First-principles data

Task: estimate the r2SCAN result for α-FeP4 [P21/c].
Answer: energy above hull 6 meV/atom, cohesive energy 3.99 eV/atom and density 4.15 g/cm³
As measured, it has a density of 4.133 g/cm³ (monoclinic).

Task: estimate the DD-RSH-CAM result for indium-site tin in Ba3In2P4 [C2/c, #15] (remark: further charges may be stable).
Answer: transition level above valence band (+1/-1) 1.52 eV, transition level below conduction band (+1/-1) 0.40 eV, transition level above valence band (-1/-2) 1.66 eV and transition level below conduction band (-1/-2) 0.26 eV